crystal; system; method; remark; thermodynamic transition level ε(+1/0) relative to the valence band maximum of amorphous In2O3 [eV]
V_In with 2 added H near the a-HfO2/a-In2O3 interface; 3.0 Å into the amorphous In2O3 from interface 1; hybrid DFT (HSE06); "one site in one model; one charge is only metastable; the glass itself may hold the carrier; includes a wider rearrangement of the stack; this method missed its lab check"; 2.80